DFT results

| compound | symmetry | case | method | remark | result |
|---|---|---|---|---|---|
| a-InGaZnO₄ obtained at a quenching rate of 3 K ps⁻¹ | - | O atom (bonded to 1 Ga and 3 Zn; 3.21 Å from the defect) at an O vacancy holding two H (charge 0; as two H on metals; the missing O was bonded to 3 In and 1 Zn; nearest metals Zn at 1.9 Å, In at 2.2 Å, In at 2.2 Å, In at 2.3 Å and Ga at 3.1 Å) | r2SCAN | not checked against measurements; a learned potential made the glass; with the core hole its sign may differ | initial-state O 1s core-level shift (CLS) from the mean O binding energy in the defect-free film 0.12 eV; initial-state chemical shift of the O 1s XPS binding energy from the same atom's defect-free value 0.11 eV |
| TiO₂ (anatase, 8 f.u.) with P on 1 of the Ti sites and N on 1 of the O sites | - | lowest-energy configuration found, zero stress, space group P1 | r²SCAN+rVV10 | not checked against measurements | shortest unit-cell edge 3.698 Å; median cell edge length 3.831 Å; maximum lattice parameter 9.681 Å; V_f.u. 34.29 Å^3; max. displacement from ideal site 0.63 Å |
| clean W(110) surface | - | surface W atom (bonded to 10 W, and to Cl of the adsorbate; 0.1 Å above the adsorbate-free surface's top heavy atom; one of 2 alike) beside the adsorbed product of the step MoO2Cl2 → MoOCl2* + O*, adsorbed at a surface density of 0.88 × 10¹⁴ per cm² | r²SCAN on r²SCAN+rVV10 geometries | the product may have lower forms | Q_Bader of W (ground state) 0.12 e; Bader charge of W with the core hole (hole charge included) -0.45 e; spread of the W 4f7/2 initial-state shifts across like atoms (highest minus lowest) 0.25 eV |
| interstitial H in a non-crystalline In-Ga-Zn mixed oxide (In:Ga:Zn = 2:1:3 by moles of metal) | - | q = -1, H–In = 1.76 Å, nearest O at 2.54 Å from H | r2SCAN | a learned potential made the glass; this method's wavenumbers just missed their lab check | highest harmonic vibrational frequency of H 1648 cm-1; H Bader charge -0.40 e |
| the aqueous cleavage of the In-P bond of In(OH)2(H2O)-PH2 (a cluster model of InP) by acetic acid | - | 3 further explicit waters, etchant at 1 mol/L, a path on which the metal first binds the new group | r²SCAN-D4/SMD//B3LYP-D4 | this method missed its lab check; includes the metal's uptake of water; the metal may hold too few waters | ΔG_RC relative to isolated reactants (T = 25 °C) -24.2 kJ/mol; Gibbs energy of the first transition state relative to the separated reactants (2 In-O bonds form, 25 °C) 26.1 kJ/mol; ΔG(INT1) at 25 °C relative to separated reactants (scissile bond intact, incoming non-water ligand coordinated to the metal) -53.3 kJ/mol; ΔG(separated reactants → TS2) at 25 °C with 3 H transfers in TS2 32.2 kJ/mol; G_rel of intermediate 2 after coordination of a new non-water ligand to the metal and before bond cleavage (25 °C, reference: separated reactants) -16.1 kJ/mol; ΔG‡ for In-O bond cleavage via TS3 measured from the separated reactants at 25 °C -2.4 kJ/mol |
| β-Si₃N₄(0001) covered with NH₂ (6.0 nm⁻²) and NH (6.0 nm⁻²) | - | band of the symmetric C-H stretch of CH2 bonded to C and Si (one mode per cell) at the reacting site after the step N-H* + Si(nPr)Cl3 → N-Si(nPr)Cl2* + HCl, in-plane cell area of 1.5 nm² | rev-vdW-DF2 | such values missed their lab check in r2SCAN+rVV10; the product may have lower forms | harmonic vibrational wavenumber ν̃ 2906 cm-1 |
| gas-phase reaction HMe-amd → CH3NC(CH3)NCH2 + H2 | - | HMe-amd: N,N'-dimethylacetamidine | transition-state theory on r²SCAN-D4//PBE0-D3(BJ) with Lindemann falloff | the same calculation in ωB97M-V missed its lab check on main-group rates | log10(k_uni/s⁻¹) at 300 °C, 100 Pa N₂ buffer gas -14.3 |
| aqueous cleavage of the Si-H bond of Si(SiH3)(NH2)(OH)-H (a cluster model of silicon with nitrogen) by HF2⁻ | - | with 3 extra explicit water molecules and 1 M etchant, via an associative route | ωB97M-V/C-PCM//B3LYP-D4 | this method missed its lab check; the change with temperature is unreliable; probably overstates the barrier, as another protonated group would leave first | log10 of the Eyring rate constant per bond (s⁻¹) at 80 °C and 1 M etchant 3.2 |
| orthorhombic Hf₀.₅Zr₀.₅O₂(100)/amorphous SiO₂ stack | - | Hf atom (bonded to 6 O at 2.10 to 2.34 Å and 1 Si at 2.83 Å; 1.9 Å from the defect's centre; 1.3 Å into the orthorhombic Hf0.5Zr0.5O2 from the interface) at an O vacancy (charge -1; spin moment 1 μB; 0.3 Å into the orthorhombic Hf0.5Zr0.5O2 from the interface) in a stack | HSE06 ΔSCF | atoms' shifts narrowly missed their lab check; one small model of the interface; the alloy is an ordered stand-in; the mean of any spin-split line; the frozen core made Hf's shifts 21% too large in test molecules | ΔE_B(Hf 4f) relative to the same atom in the defect-free system -1.43 eV |
| ZrB2 | P6/mmm | AlB2-type structure, in shear on (0001) along [2-1-10], other stresses relaxed | r2SCAN | past the first instability in r2SCAN | strain normal to the shear plane at 24.5% shear strain 7.4 %; strain normal to the shear plane at 28% shear strain 9.3 %; strain normal to the shear plane at 31.5% shear strain 11.3 %; strain normal to the shear plane at 35% shear strain 13.3 % |
| gaseous AlCl2(NH3) | - | name: amminedichloroaluminium | binary-encounter-Bethe (BEB) theory on Hartree-Fock orbitals with an ωB97M-V threshold | not checked against measurements | σ_max (total electron-impact ionization) 12.5 Å²; electron kinetic energy at the ionisation cross-section peak (E_peak) 66 eV |
| wurtzite AlN | - | carbon interstitial defect (Cᵢ), charge 0, Cs symmetry, atom: the defect's C, with 1 N and 3 Al as neighbours | r2SCAN | the ground state's spin is unsure | highest local vibrational mode (LVM) frequency with only this atom allowed to move 1127 cm-1; second-highest vibrational wavenumber from the single-atom partial Hessian (all other atoms frozen) 725 cm-1; single-atom vibrational frequency in the softest direction with all other atoms frozen 381 cm-1 |
| layer of adsorbed CH₃ on N-terminated ε-TaN(101̄1) | - | in-plane cell area 1.12 nm² | optB88-vdW//rev-vdW-DF2 | not checked against measurements; a forced packing, past saturation | coverage-averaged adsorption energy at 11.6/nm², per adsorbate, negative when stable -1.80 eV; coverage-averaged adsorption energy at 12.5/nm², per adsorbate, negative when stable -1.57 eV; coverage-averaged adsorption energy at 13.4/nm², per adsorbate, negative when stable -1.30 eV |
| O interstitial in amorphous Ga₂O₃ | - | site where the 0 charge state forms a peroxide anion, each O coordinated to two Ga, at 1.95 and 1.97 Å for one O and 1.91 and 2.03 Å for the other | r2SCAN | a learned potential made the glass; not checked against measurements, and a related check on crystals missed; a single hole may be bound too weakly; one site in one model | effective electron–electron correlation energy U -0.09 eV |
| amorphous gallium-zinc oxide (1:2 Ga:Zn) | - | O atom (bonded to 1 Ga and 3 Zn; 3.26 Å from the defect) at an O vacancy holding two H (charge +2; as one H on metal and a hydroxyl; the missing O was bonded to 2 Ga and 1 Zn; nearest metals Ga at 1.8 Å, Ga at 1.9 Å, Zn at 2.3 Å, Zn at 2.7 Å and Zn at 3.6 Å) | r2SCAN | such values missed their lab check; a learned potential made the glass | oxygen-17 quadrupolar coupling C_Q 1.82 MHz; electric field gradient asymmetry parameter 0.84 |
| bridged organosilica glass (SiCOH) with 25% CH₂ and 75% O bridges (simulated as Si₃₂C₁₆O₄₈H₃₂) | - | one NH3 molecule, at the bottleneck of one simulation cell, centered 1.92 Å from the nearest atom of the unperturbed glass, shortest guest–host contact H···H 1.93 Å | r²SCAN on r²SCAN+rVV10 geometries | not checked against measurements; the glass is a bond-switching model; a lower path may be missing; the top is approximate, as no saddle converged | E_TS − E_gas for permeation (TS: highest point of the easiest path through the glass, gas: free-gas reference state) 0.83 eV; E_a for diffusion (highest transition state on the easiest route through the glass vs. the most stable site) 1.14 eV |
| HfO₂:La (Pca2₁, 6.25% cation-site substitution, 1.56% of O sites vacant for charge balance) | - | (111) epitaxial film, -3% biaxial strain, alloy modeled by one Hf₃₀La₂O₆₃ SQS | r²SCAN+rVV10 | - | average effective coordination number of La 6.9; mean bond length around La 2.387 Å; average effective coordination number of Hf 6.6; mean bond length around Hf 2.107 Å; average effective coordination number of O 3.3; mean bond length around O 2.111 Å |
| bulk InAs (F-43m) in which Sc substitutes for 6.25% of the In (N_Sc = 1.1×10²¹ cm⁻³) | - | neutral dopant repeated periodically, cell clamped at the dopant-free r2SCAN+rVV10 lattice, SO coupling ignored | r2SCAN | not checked against measurements | VBM energy of the doped crystal relative to the pristine VBM, after alignment at the host cores -0.147 eV; unfolded weight at the valence band edge E_v 89 %; Sc contribution to the valence band maximum 6.1 %; doping-induced conduction band edge shift (aligned at the host cores) 0.218 eV; Bloch character retained by the conduction band edge 92 %; scandium character of the conduction band edge 1.3 % |
| Ir(211) with adsorbed cyclo-CCCH₂CH₂CCH(O)CH₂CH₂ | - | - | rev-vdW-DF2 | - | net QTAIM charge on the adsorbate -0.84 e; work function shift on adsorption at 1 adsorbate per 1.09 nm² -0.81 eV; highest harmonic vibrational frequency of the adsorbate 2962 cm-1 |
| P-decorated Σ3 (112)[11̄0] coherent twin boundary of bcc Mo | - | on Mo sites, solute coverage 1.37 atoms/nm² | LAK + Landauer transport | the same calculation in r2SCAN missed its lab check on pure metals' clean boundaries; may not be converged | RA_doped − RA_clean 0.111 fΩ m²; resistance-area product 0.787 fΩ m²; average probability of electron reflection 47.6 %; Landauer G/A 0.6044 ×10¹⁵ S/m² |
| single Ir atom adsorbed on clean TiC(100) | - | - | r²SCAN+rVV10 | this method missed its lab check on barriers | adatom migration barrier for hopping in the most favorable direction 0.364 eV |
| vanadium–lutetium neutral-atom pair in isolation | - | most stable electronic state found | scalar-relativistic r²SCAN | - | excitation energy from the lowest to the next electron configuration found at 1.1 Å 0.42 eV; excitation energy from the lowest to the next electron configuration found at 1.3 Å 0.23 eV; excitation energy from the lowest to the next electron configuration found at 1.4 Å 0.50 eV; excitation energy from the lowest to the next electron configuration found at 1.5 Å 0.52 eV; excitation energy from the lowest to the next electron configuration found at 1.6 Å 0.34 eV; excitation energy from the lowest to the next electron configuration found at 1.8 Å 0.04 eV |
| Ge(110) with adsorbed H covering the rest of the surface | - | band of the Ge-H stretch of GeH bonded to three Ge (2 modes per cell) at the reacting site after the step SiH3CH3(g) → SiH2CH3* + H* (at two bonded surface atoms (bare Ge and bare Ge)), in-plane cell area of 1.4 nm² | r²SCAN+rVV10 | the product may have lower forms | average interatomic distance in the bonds that stretch 1.546 Å; Cartesian interatomic force constant along the bond 14.6 eV/Å² |
| gas-phase ion-pair formation e⁻ + SnMe2(NMe2) → SnMe(NMe2)⁺ + CH3⁻ + e⁻ | - | - | B2GP-PLYP-D3(BJ)//ωB97X-D3(BJ) | not checked against measurements | reaction threshold energy from thermochemistry at 0 K 8.68 eV |